According to r2SCAN+D3(BJ)-ATM, a neutral N interstitial in ScInN2 (C2/c) (32-atom cell) has a total spin magnetic moment of the cell of 1 μB and a largest on-site spin moment of 0.195 μB.
At the mTASK level, Ir_Ta in double perovskite Sr2AlTaO6 (1 of 4 replaced) shows a total spin magnetic moment of the cell of 2 μB and a largest on-site spin moment of 1.156 μB.
At the r²SCAN level, Mn_Zn (site 3 of 4) in Cd3Zn4O7 (Cm) (1 of 12 replaced) shows a total spin magnetic moment of the cell of 4.92 μB and a largest on-site spin moment of 4.083 μB.
At the GGA-PBEsol level, V_Sb^0 (site 2 of 7) in GaAl6Sb7 (R3m) (simulation box of 42 atoms) (remark: doubtful) shows a total spin magnetic moment of the cell of 0.203 μB and a largest on-site spin moment of 0.025 μB.
According to r²SCAN, N_O in ScOF (Pnma) (1 of 16 replaced) has a total spin magnetic moment of the cell of 1 μB and a largest on-site spin moment of 0.739 μB.
According to MS1, Si substituting for N (site 1 of 3) in InGa5N3As3 (P3m1) (1 in 12) (remark: doubtful: the moment doesn't fit the electron count, so bands are partly filled on this k-mesh) has a total spin magnetic moment of the cell of 0.877 μB and a largest on-site spin moment of 0.089 μB.
According to PBEsol+U, Hf substituting for V in wolframite-type InVO4 (P2/c) (1 in 4) has a total spin magnetic moment of the cell of 1 μB and a largest on-site spin moment of 0.402 μB.
According to GGA-PBEsol, O_Cl in matlockite-type CaHCl (1 of 16 replaced) has a total spin magnetic moment of the cell of 1 μB and a largest on-site spin moment of 0.606 μB.